Computed values

r2SCAN+rVV10 run on HgBiAs [#39] finished: elongation of the equilibrium crystal shape = 1.16, flatness of the crystal's equilibrium form = 1.014, largest {hkl} Wulff area fraction = 20 %, area-weighted mean surface energy from the Wulff construction = 0.51 J/m², E_form (5 nm NP) = 0.112 eV per atom, sphericity (Wulff construction) = 0.94
r2SCAN+rVV10 run on Y3IrO (132) [#63] finished: E_surf = 1.3 J/m²
HSE run on NaInS2 [#166] finished: computed direct band gap = 3.04 eV, computed band gap in the presence of spin-orbit coupling = 2.81 eV [experiment: band gap 2.3 eV]
r²SCAN run on TbThNi2 [Amm2] (remark: 4f moments left out) finished: magnetic moment = 0.0 μB/atom
an optimally tuned hybrid (PBE-based) run on Sb8O(NO3)(PO4)7 [#8] finished: tuned short-range exact-exchange mixing parameter = 24.5 %, Wannier spread Ω of the orbital used for tuning = 0.99 Å²
r²SCAN run on Cu2ZnSiTe2S2 (113) [#42] finished: E_surf = 0.4 J/m²
r²SCAN run on Cs8Hg7RhH8F48 [#8] finished: shear modulus = 7 GPa, elastic modulus (E) = 19 GPa
r²SCAN run on TbCu2Ga3 [#191] finished: volume = 16 Å3/atom